First-principles data

We ran PBEsol ΔSCF on r2SCAN+rVV10 geometries on an N atom (in C7H13HfN2; bonded to 2 C and Hf; accepting an H bond from O) of the adsorbed product of the step O-Hf(C5H5)(NMe2)2* + NH3 → O-Hf(C5H5)(NH2)(NMe2)* + HNMe2 (earlier: HfCp(NMe2)3 binds at O-H and loses NMe2 as HNMe2) on α-cristobalite SiO2(101) with 4.9 single silanols per nm² (coverage 0.61 per nm²) (remark: not checked against measurements; the product may have lower forms) and found that its ΔBE(N 1s) vs. N bonded to 2 C and 1 Hf in HfCp(NMe2)3(g) is 0.55 eV.